[transition-state theory on HSE06-D3(BJ)//r2SCAN+rVV10] amorphous HfO2 with no terminating surface groups, tricarbonyl(trimethylenemethane)ruthenium adsorbed on a full inhibitor layer of aniline (bound by aniline → C6H6N* + H*; 1.7 per nm²), 1.19 nm² cell, gas at 10 Pa (remark: not checked against measurements; one patch of a glass that a learned potential made; with estimated vibrations): lg θ_eq for molecular adsorption at 250 °C, with no reactions considered = -5.8
[transition-state theory on rev-vdW-DF2//r2SCAN+rVV10] bare TiN(100), H2 adsorbed on a full inhibitor layer of thiophene (bound by thiophene → C4H3S* + ½ H2; 3.9 per nm²), 1.78 nm² cell, gas at 10 Pa (remark: r2SCAN+rVV10 missed its lab check on layers' densities and losses): lg θ_eq for molecular adsorption at 250 °C, with no reactions considered = -8.7
[transition-state theory on HSE06-D3(BJ)//r2SCAN+rVV10] amorphous SiO2 with 4.1 OH per 100 Å² of surface, H2O adsorbed on a full inhibitor layer of butyl(dimethylamino)dimethylsilane (bound by SiMe2(nBu)(NMe2) + H* → SiC6H15* + C2H7N; 2.1 per nm²), 1.45 nm² cell, gas at 10 Pa (remark: r2SCAN+rVV10 missed its lab check on layers' densities and losses; one patch of a glass that a learned potential made; the slab has a lower form): lg θ_eq for molecular adsorption at 250 °C, with no reactions considered = -9.0